## CsNaOsO4 (I-4)
BLYP results
K0: 14 GPa